{"formula": "AuIrS2", "sg": "C2/c", "xc": "r2SCAN", "conduction-band effective mass at 6° from the normal to the (001) plane [m₀]": 0.29, "electron effective mass in a direction tilted 6 degrees from the a axis [m₀]": 0.32, "electron effective mass along b [m₀]": 0.68}
{"formula": "LiMoO2", "sg": "R-3m, no. 166", "xc": "r2SCAN+U", "in-plane electron effective mass m*ab [m₀]": 1.9, "effective electron mass in the c direction [m₀]": 5.3}
{"formula": "Cs2PdI2Cl2", "sg": "Pmm2, no. 25", "xc": "r2SCAN+rVV10", "electron effective mass along b [m₀]": 0.57, "effective electron mass in the c direction [m₀]": 0.77, "electron effective mass along the a axis [m₀]": 12}
{"formula": "FrAs4O6I", "sg": "P6/mmm, no. 191", "xc": "r2SCAN+rVV10", "in-plane electron effective mass m*ab [m₀]": 0.32, "effective electron mass in the c direction [m₀]": 1.0}
{"formula": "C4H14F4N2Si", "sg": "P2_1/c, no. 14", "xc": "r2SCAN+rVV10", "electron effective mass along b [m₀]": 1.0, "electron effective mass at 8° from the normal to the bc plane [m₀]": 1.2, "effective mass of electrons at an angle of 8° to the crystallographic c axis [m₀]": 2.4}
{"formula": "Ag2HfTe3", "sg": "P2_1/m, no. 11", "xc": "r2SCAN+rVV10", "electron effective mass along b [m₀]": 0.19, "effective mass of electrons at an angle of 2° to the crystallographic c axis [m₀]": 1.0, "electron effective mass at 2° from the normal to the bc plane [m₀]": 11}
{"formula": "InGa4S7", "sg": "Pmn2_1, no. 31", "xc": "r2SCAN+rVV10", "electron effective mass along the a axis [m₀]": 2.7, "effective electron mass in the c direction [m₀]": 3.9, "electron effective mass along b [m₀]": 5.1}
{"formula": "CsLi4NbO5", "sg": "P-1, no. 2", "xc": "r2SCAN", "electron effective mass m* along a direction tilted 13° from the reciprocal axis b* [m₀]": 1.4, "electron effective mass in a direction tilted 4 degrees from the a axis [m₀]": 2.5, "conduction-band effective mass at 2° from the normal to the (001) plane [m₀]": 25}
{"formula": "AgFeSi2O6", "sg": "C2/c, no. 15", "xc": "r2SCAN+U", "electron effective mass at 6° from the normal to the bc plane [m₀]": 31}
{"formula": "Li2PuO4", "sg": "Pnma, no. 62", "xc": "r2SCAN", "effective electron mass in the c direction [m₀]": 3.0, "electron effective mass along b [m₀]": 5.5, "electron effective mass along the a axis [m₀]": 12}
{"formula": "K2PaF6", "sg": "P4_2/mnm, no. 136", "xc": "r2SCAN", "in-plane electron effective mass m*ab [m₀]": 8.5, "effective electron mass in the c direction [m₀]": 21}
{"formula": "ScGaAl2O6", "sg": "C2/c, no. 15", "xc": "r2SCAN", "effective mass of electrons at an angle of 17° to the crystallographic c axis [m₀]": 0.43, "electron effective mass along b [m₀]": 0.51, "electron effective mass at 17° from the normal to the bc plane [m₀]": 0.53}